[r²SCAN+rVV10] C31H41ClCuN5O in P1, no. 1: mean atoms-in-molecules (AIM) basin volume for N = 14.1 Å³, mean atoms-in-molecules (AIM) basin volume for H = 6.5 Å³, mean atoms-in-molecules (AIM) basin volume for Cu = 15.3 Å³, mean atoms-in-molecules (AIM) basin volume for C = 9.6 Å³, mean atoms-in-molecules (AIM) basin volume for O = 18.2 Å³, mean atoms-in-molecules (AIM) basin volume for Cl = 32.0 Å³
[r²SCAN] CaVNiP2 in I-4m2: mean atoms-in-molecules (AIM) basin volume for Ca = 13.7 Å³, mean atoms-in-molecules (AIM) basin volume for V = 10.4 Å³, mean atoms-in-molecules (AIM) basin volume for Ni = 13.1 Å³, mean atoms-in-molecules (AIM) basin volume for P = 22.8 Å³